Ta$_5$Co$_4$P$_4$ [I4/m]
functional: r2SCAN meta-GGA
largest sphere-integrated spin magnetic moment: 0.85 Bohr magnetons

Li$_4$Sr$_2$PbSn [Pmm2]
functional: r2SCAN meta-GGA
interband imaginary permittivity ε″ at 0.5 eV: 0.44
interband imaginary permittivity ε″ at 0.75 eV: 1.7
interband imaginary permittivity ε″ at 1 eV: 2.4
interband imaginary permittivity ε″ at 1.25 eV: 2.4
interband imaginary permittivity ε″ at 1.5 eV: 7.2
interband imaginary permittivity ε″ at 2 eV: 30

hexagonal PuAl$_3$
functional: r2SCAN meta-GGA
total magnetic moment per atom: 0.00 μB/atom

Pd13Cu2 [P-1]
functional: r2SCAN meta-GGA
elastic modulus c$_{24}$: 0.4 GPa
elastic modulus c$_{25}$: -2.3 GPa
elastic modulus c$_{26}$: 0.1 GPa
elastic modulus c$_{34}$: 1.0 GPa
elastic modulus c$_{35}$: -1.5 GPa
elastic modulus c$_{36}$: 20.7 GPa

PdCuGa$_4$ [I4/mcm]
functional: r2SCAN meta-GGA
mean atoms-in-molecules (AIM) charge on Pd: -0.88 e
mean atoms-in-molecules (AIM) charge on Cu: -0.09 e
mean atoms-in-molecules (AIM) charge on Ga: 0.24 e

Na2Li2PbO4 [C2/m]
functional: r2SCAN meta-GGA
first-neighbor distance r(Li–O): 1.91 angstrom
first-neighbor distance r(Pb–O): 2.14 angstrom
first-neighbor distance r(Na–O): 2.38 angstrom

Ni$_2$RhPt [P4/mmm]
functional: r2SCAN meta-GGA
calculated band gap E$_g$: 0.00 eV

VMo$_{15}$ [Cmmm]
functional: r2SCAN meta-GGA
vanadium 3d occupation number per atom: 3.8
vanadium 3d band centre (filled states only, Fermi level at zero): -1.94 eV
molybdenum 4d occupation number per atom: 5.2
molybdenum 4d band centre (filled states only, Fermi level at zero): -2.89 eV

La$_2$Nd$_2$O$_4$Se$_3$ [Amm2]
functional: HSE06 hybrid DFT
remark: 4f levels left out
calculated lowest direct bandgap: 2.24 eV

Ca$_5$RhAu$_4$ [P4/mmm]
functional: r2SCAN meta-GGA
density of states at the Fermi energy including spin-orbit interaction: 0.51 per eV per atom

Ba3LaBiS6 [R-3c]
functional: r²SCAN+rVV10
DOS effective mass m$_d$* of the conduction band: 1.3 mₑ
300 K effective density of conduction-band states N$_C$: 3.6e+19 cm⁻³
CB1–CB2 separation: 0.10 eV
hole mass: 1.4 mₑ
valence band DOS mass: 2.2 mₑ
N$_V$ (300 K): 8.1e+19 cm⁻³

La$_2$CoCu [P2$_1$/m]
functional: r2SCAN meta-GGA
first-neighbor distance r(Co–Cu): 2.66 angstrom
first-neighbor distance r(La–Co): 2.83 angstrom

Mg$_{13}$Ga$_{16}$ [I$\bar{4}$3m]
functional: r2SCAN meta-GGA
Ga 4s partial density of states at the Fermi level per eV per Ga atom: 0.13
Ga 4p partial density of states at the Fermi level per eV per Ga atom: 0.35

Na$_2$Hg$_2$OsO$_6$ [C2/m]
functional: r2SCAN meta-GGA
energy above hull (E$_{hull}$): 36 meV per atom
atomization energy per atom: 3.65 eV/atom
density ρ: 6.92 g/cm³
formation energy per atom including spin-orbit coupling: -1.095 eV/atom

C$_{14}$H$_{13}$NO$_4$S [P$\bar{1}$]
functional: r²SCAN+rVV10
mean atoms-in-molecules (AIM) charge on C: 0.12 e
mean atoms-in-molecules (AIM) charge on H: 0.15 e
mean atoms-in-molecules (AIM) charge on O: -1.32 e
mean atoms-in-molecules (AIM) charge on N: -1.37 e
mean atoms-in-molecules (AIM) charge on S: 3.13 e

CaAu$_{12}$ [I4/mmm]
functional: r2SCAN meta-GGA
zz component of the Ca electric-field-gradient tensor in its principal axis system: 0.74 ×10²¹ V/m²
calcium electric field gradient (EFG) asymmetry parameter: 0.00
magnitude of e²qQ/h at the Ca site: 0.728 MHz
highest ν$_{NQR}$(Ca): 0.156 MHz

MnRuSi [Pnma]
functional: r2SCAN meta-GGA
first-neighbor distance r(Ru–Si): 2.34 angstrom
first-neighbor distance r(Mn–Si): 2.64 angstrom

K$_2$MnHf$_2$Te$_6$ [C2/m]
functional: r²SCAN+rVV10
b-axis hole effective mass: 0.44 mₑ
hole eff. mass (2° from a): 0.67 mₑ
hole effective mass at 2° from the normal to the ab plane: 9.8 mₑ

K$_2$Mo$_2$O$_7$ [P$\bar{1}$]
functional: r2SCAN meta-GGA
DOS effective mass m$_d$* of the conduction band: 9.6 mₑ
300 K effective density of conduction-band states N$_C$: 7.4e+20 cm⁻³
CB1–CB2 separation: 0.04 eV
hole mass: 14 mₑ
valence band DOS mass: 13 mₑ
N$_V$ (300 K): 1.2e+21 cm⁻³

RbAlBP$_2$O$_8$(OH) [P2$_1$/c]
functional: r2SCAN meta-GGA
zz component of the Rb electric-field-gradient tensor in its principal axis system: 3.19 ×10²¹ V/m²
rubidium electric field gradient (EFG) asymmetry parameter: 0.55
magnitude of e²qQ/h at the Rb site: 10.3 MHz
highest ν$_{NQR}$(Rb): 5.39 MHz
zz component of the Al electric-field-gradient tensor in its principal axis system: -0.71 ×10²¹ V/m²
aluminum electric field gradient (EFG) asymmetry parameter: 0.86

Ag$_3$In(IO$_3$)$_6$ [P$\bar{1}$]
functional: r2SCAN meta-GGA
energy above hull (E$_{hull}$): 5 meV per atom
atomization energy per atom: 2.93 eV/atom
density ρ: 5.64 g/cm³
formation energy per atom including spin-orbit coupling: -0.430 eV/atom

Cr$_5$MnSi$_2$ [P$\bar{4}$m2]
functional: r2SCAN meta-GGA
plasma frequency: 3.77 eV
rms electron group velocity at E$_F$: 3.15 ×10⁵ m/s
resistivity–mean free path product (ρλ): 11.4 ×10⁻¹⁶ Ω m²
minimum plasma frequency: 3.57 eV
Drude plasma energy (maximum over directions): 4.14 eV
ρ × λ (best axis): 9.37 ×10⁻¹⁶ Ω m²

Ir$_2$PdAl$_3$ [P4/mmm]
functional: r2SCAN meta-GGA
first-neighbor distance r(Ir–Al): 2.59 angstrom
first-neighbor distance r(Pd–Al): 2.66 angstrom

Ta$_4$WC$_5$ [R$\bar{3}$m]
functional: r2SCAN meta-GGA
zz component of the W electric-field-gradient tensor in its principal axis system: -6.22 ×10²¹ V/m²
tungsten electric field gradient (EFG) asymmetry parameter: 0.00